Calculations on W2MnPtNi2 [P4mm] (biaxial ε_∥ = +1.6%, (100) plane) with PET-OMat-S (machine-learned potential) yield a cell volume per atom of 13.7 Å³ per atom.
Calculations on AgNi2IO6 [R3] (biaxial ε_∥ = +2%, (0001) plane) with HSE06 (remark: not the ground state) yield a maximum site-projected spin moment of 1.780 μB, an E_strained − E_unstrained of 7.577 meV/atom and an avg. in-plane stress (+ = tension) of 5.135 GPa.
Calculations on SrO2 (strontium peroxide) [I4/mmm] (P = 6 GPa) with HSE06+BSE yield a binding energy E_b of the lowest-energy direct exciton of 1.441 eV and a BSE refractive index at 589 nm of 1.895.
Calculations on LiNbIrGa [F-43m] with PBEsol yield a K_0 of 186 GPa.
With PBEsol, we obtain for Fe6Mn5Ni [Immm] (remark: doubtful) a mean density of states in a window of roughly ±0.4 eV centred on E_F of 1.198 states/eV per atom, a spin polarization near E_F of -15.62 %, a Hill-averaged shear modulus G_H of 145.7 GPa, a VRH Young's modulus of 358.2 GPa, a maximum site-projected spin moment of 1.744 μB and an isotropic Poisson ratio (VRH) of 0.229.
With HSE06, we obtain for U2Zr [P6/mmm] a cell volume per atom of 20.5 Å³ per atom.
Calculations on Co7Al2 [P-3m1] with PET-OMat-S (machine-learned potential) yield a Hill-averaged shear modulus G_H of 61.56 GPa, a VRH Young's modulus of 165.6 GPa, an elastic constant C11 of 313.4 GPa, an elastic constant C12 of 132.2 GPa, an elastic constant C13 of 91.52 GPa and an elastic constant C33 of 345.8 GPa.
With r²SCAN+SOC, we obtain for Zr2InTe4 [P2/m] a mean density of states in a window of roughly ±0.2 eV centred on E_F of 0.449 states/eV per atom.
With PBEsol, we obtain for CaLa3Pt2Si2 [P1] a mean density of states in a window of roughly ±0.4 eV centred on E_F of 0.775 states/eV per atom and a relative energy vs. Pm ordering of 2.473 meV/atom.
With v2-sregTM, we obtain for TaCrW2C3 [R3m] (on the lattice of TaNbW2C3) a mean density of states in a window of roughly ±0.2 eV centred on E_F of 0.671 states/eV per atom.
With LAK, we obtain for Bi2YS4Cl [C2/m] (on the lattice of Bi2InS4Cl) a hole effective mass m_h* harmonically averaged over directions of 0.820 m0.
Calculations on Al3SbAs2 [P-3m1] (ordered P3m1 structure with 17% unlike-atom pairs) with SevenNet-0 (machine-learned potential) yield an E_rel (reference: P-3m1 ordering, 33% unlike pairs) of 3.236 meV/atom.
With RPA@r²SCAN, we obtain for AlGeP [P3m1] a heat of formation of -0.48 eV/atom.
Calculations on Zr3Ni4Ge4 [Immm] (biaxial ε_∥ = -2.4%, (001) plane) with SevenNet-l3i5 (machine-learned potential) yield an E_strained − E_unstrained of 16.44 meV/atom and an avg. in-plane stress (+ = tension) of -7.553 GPa.
Calculations on Y2S2Se [R-3m] (using the Bi2S2Se cell parameters) with rev-vdW-DF2 yield a Hill-averaged shear modulus G_H of 13.52 GPa, a VRH Young's modulus of 34.24 GPa, an elastic constant C11 of 88.10 GPa, an elastic constant C12 of 23.62 GPa and an elastic constant C13 of 6.72 GPa.
Calculations on Hf2Co2Ag [P4/mbm] with r2SCAN yield an a of 7.164 angstrom, a cell parameter along the c axis of 3.078 angstrom, a theoretical density of 12.25 g/cm3 and an average nearest-neighbor distance of 2.625 angstrom.
Calculations on GaB4P5 [R3m] (-1.5% biaxial strain in the (0001) plane) with HSE06 yield a calculated bandgap of 0.00 eV.
Calculations on CoNb2O6 (cobalt niobate) [C2/m] with LDA (remark: doubtful: it includes the strain energy of another functional's geometry) yield a heat of formation of -2.30 eV/atom.
Calculations on Mn2NiSi [I4/mmm] with PBEsol yield a net spin moment of 0.77 Bohr magnetons per atom.
Calculations on a two-dimensional structure of AmOBr (americium oxybromide) (biaxial strain ε_∥ = +0.75%) with PBEsol yield a maximum site-projected spin moment of 5.314 μB, an E_strained − E_unstrained of 0.888 meV/atom and an average in-plane stress σ_2D (+ tensile, − compressive) of 0.723 N/m.
Calculations on Pb2ZrO4 [I4/mmm] (at 12 GPa) with GW (G₀W₀@PBEsol) yield a calculated bandgap of 2.39 eV.
Calculations on PdHg2Zn2 [R-3m] with r2SCAN yield a mean density of states in a window of roughly ±0.2 eV centred on E_F of 0.272 states/eV per atom.
With PBEsol, we obtain for Ni4SnSi3 [Cmm2] a mean density of states in a window of roughly ±0.2 eV centred on E_F of 0.290 states/eV per atom, a Hill-averaged shear modulus G_H of 62.24 GPa, a VRH Young's modulus of 166.0 GPa, an isotropic Poisson ratio (VRH) of 0.334, a longitudinal sound speed in the polycrystalline material of 5.879 km/s and a shear sound speed (polycrystalline) of 2.938 km/s.
With r2SCAN, we obtain for CaTi2O4-type magnesium aluminate (biaxial ε_∥ = +3.6%, (001) plane) a calculated bandgap of 5.38 eV.